DFT results

Within DFT-r2SCAN, InGaAl5Sb6As (P1) is found to have a net moment of 0.00 μB per atom.

Be2B2O5 (Imm2) was studied in DFT-r2SCAN, where its density equals 3.13 g/cm³, its energy above competing phases equals 120 meV/atom and its cohesive energy equals 6.44 eV/atom.

Within DFT-r2SCAN, CaRuO4 (calcium ruthenium oxide) (Pbcn) is found to have an energy of formation of -1.82 eV per atom.

SrRh2B2 (Fddd) was studied in DFT-r2SCAN, where its net moment equals 0.00 μB per atom.

A (130) slab of Ti2Ta2Ga5Sb3 (titanium tantalum gallium antimonide) (P2) was studied in r2SCAN+rVV10, where its surface energy equals 1.47 J/m².

Within DFT-r2SCAN, Sc2Se3 (scandium selenide) (R-3c) is found to have a net moment of 0.00 μB per atom.

The (213) surface of AgZn2AlO4 (I-42m) was studied in DFT-r2SCAN (remark: may be polar), where its surface energy equals 1.23 J/m².

Within DFT-r2SCAN, Ti2V3C5 (titanium vanadium carbide) (R-3m) (spin-orbit: if heavy) is found to have a logarithmic mean energy of the phonons that couple in r2SCAN, with any correction for spin-orbit coupling of 27.8 meV, a London penetration depth without defects in r2SCAN, with any correction for spin-orbit coupling of 69 nm, a coherence length without defects in r2SCAN, with any correction for spin-orbit coupling of 15 nm, a spread of the superconducting gap over the Fermi surface in r2SCAN, with any correction for spin-orbit coupling of 72 % and a product of λ and the phonons' mean square energy in r2SCAN, with any correction for spin-orbit coupling of 1405 meV².

β-BiI (temperature: 300) was studied in Boltzmann equation in r2SCAN+rVV10, where its mean lattice thermal conductivity at 300 K by the Boltzmann equation in r2SCAN equals 0.94 W/(m K), its lattice thermal conductivity in its worst direction at 300 K by the Boltzmann equation in r2SCAN equals 0.39 W/(m K), its ratio of the lattice thermal conductivity in r2SCAN with dispersion forces at 300 K in the best direction to that in the worst equals 4.9, its mean width of the phonons, as a share of their frequency, in r2SCAN with dispersion forces at 300 K equals 2.7 % and its share of the lattice thermal conductivity that is tunnelling between modes at 300 K by the Boltzmann equation in r2SCAN equals 5.00 %.

Within SCAN, CuGe3Si (P-3m1) is found to have a net moment of 0.00 μB per atom.

(CO2)(BF3)(CF4)(ClO2F)2 (C2) was studied in r2SCAN+D4, where its net moment equals 0.00 μB per atom.

Within DFT-HSE06, Cs6K4Pd3Pt2C10 (Cm) is found to have a calculated least direct gap of 2.20 eV and a calculated band gap with spin-orbit coupling of 2.02 eV.